Computed values

| Formula | Symmetry | System | Method | Result |
|---|---|---|---|---|
| Ag2HgSiSe3Te | Cm | -1.5% biaxial strain in the (010) plane | DFT (r2SCAN) | volume 26.8 Å³ per atom |
| Cs2HfO3 | Cmce | - | hybrid DFT (HSE06) | calculated min. direct gap 4.908 eV |
| Ga6AsP5 | C222 | +1.6% uniaxial strain along [010] | DFT-PBEsol | E_strained − E_unstrained 1.481 meV/atom; uniaxial stress (tension positive) 1.553 GPa |
| NbPtIn | P-62m | - | DFT (r2SCAN) | density of states within about 0.2 eV of the Fermi energy 0.709 states/eV per atom |